TlLiCsSb [R3m] was studied in r2SCAN+rVV10, where its nearest neighbours (Li–Sb) equals 2.77 Å, its nearest neighbours (Li–Tl) equals 3.18 Å and its nearest neighbours (Cs–Tl) equals 3.81 Å.